DFT results

Calculations on the (101) surface of MgHf4Zr5 (P4/mmm) (9.3 Å film) with r2SCAN meta-GGA yield an E_vac − EF of 3.39 eV.

Calculations on LaHg2 (P6/mmm) with r2SCAN meta-GGA yield an enthalpy of formation of -0.58 eV per atom.